DFT results

## fcc Rh (111) deposited on hexagonal TaSi2 (0001)
r2SCAN+rVV10 results
W_sep: 5.91 J m-2
shortest interatomic distance across the interface: 2.41 Å
contact potential Vc: 0.899 eV

## cubic NaF (100) deposited on hexagonal MoS2 (0001)
r2SCAN+rVV10 results
W_sep: 0.254 J m-2
shortest interatomic distance across the interface: 3.12 Å
interfacial dipole energy: -0.121 eV

## Sc5Cu2Bi (P4/mmm)
DFT-r2SCAN results
total magnetic moment per atom: 0.0 Bohr magnetons per atom

## T2-B2SiTa5 (001) surface, terminated at a different atomic plane
DFT-r2SCAN results
surface formation energy: 3.0 J m-2

## SiO2 (101) [P41212] with a cubic Si (111) overlayer
r2SCAN+rVV10 with HSE06 band edges results
valence band offset ΔEv (positive if lower in SiO2): 4.17 eV
conduction band offset ΔEc (positive if lower in SiO2): -2.27 eV
experiment: the interface of Si with SiO2 (amorphous): valence band offset 4.7 eV (in size, film, (100) face, conventional thermal oxide on Si(100)); the interface of SiO2 with Si: conduction band offset 3.1 eV (SiO2's edge is the higher, approximate, thermally grown oxide)

## fcc Pt (111) deposited on orthorhombic AlGaN2 (110) [wurtzite (10-10)], fit 2
r2SCAN+rVV10 results
remark: this method failed a lab check: work of separation
W_sep: 2.56 J m-2

## cubic RbBr (100) deposited on rock-salt HoN (100), fit 2
r2SCAN+rVV10 results
W_sep: 0.320 J m-2
shortest interatomic distance across the interface: 3.29 Å
interfacial dipole energy: -0.866 eV

## tetragonal CoPt (100)/cubic ZnS (110) Schottky contact
r2SCAN+rVV10 with HSE06 band edges results
remark: this method failed a lab check: a barrier's change between two metals on one substrate
n-type Schottky barrier height: 1.46 eV
p-type Schottky barrier height: 1.94 eV

## hexagonal CdSe (0001)B deposited on rhombohedral Bi2Te2Se (0001), fit 2
r2SCAN+rVV10 results
W_sep: 0.412 J m-2
shortest interatomic distance across the interface: 3.20 Å
interfacial dipole energy: 0.495 eV

## Pnnm CaCl2(010) on C2/m BiSe2(100)
r2SCAN+rVV10 results
W_sep: 0.446 J m-2
shortest interatomic distance across the interface: 2.82 Å
interfacial dipole energy: 0.601 eV

## cubic Ca (111) deposited on hexagonal Ti2AlC (0001)
r2SCAN+rVV10 results
W_sep: 2.11 J m-2
shortest interatomic distance across the interface: 3.04 Å
contact potential Vc: -1.82 eV

## cubic LaSb (100) deposited on trirutile ZnSb2O6 (100)
r2SCAN+rVV10 results
shortest interatomic distance across the interface: 2.13 Å
interfacial dipole energy: -2.46 eV

## Ni3ZnAl6 (P-3m1)
DFT-r2SCAN results
density: 4.76 g/cm^3
formation energy with respect to competing phases: 17 meV/atom
cohesion energy: 4.17 eV per atom
electronic density of states at the Fermi level N(EF): 0.20 per eV per atom

## trigonal SiO2 (10-10) with a rhombohedral BiAlO3 (11-20) overlayer
r2SCAN+rVV10 with HSE06 band edges results
valence band offset ΔEv (positive if lower in SiO2): 1.49 eV
conduction band offset ΔEc (positive if lower in SiO2): -2.70 eV

## rock-salt TbAs (100) deposited on monoclinic Pb2O3 (10-1)
r2SCAN+rVV10 results
remark: this method failed a lab check: work of separation
W_sep: 1.76 J m-2

## orthorhombic LaAsTe (100) with a cubic SrF2 (111) overlayer
r2SCAN+rVV10 with HSE06 band edges results
valence band offset ΔEv (positive if lower in LaAsTe): -7.15 eV
conduction band offset ΔEc (positive if lower in LaAsTe): 1.46 eV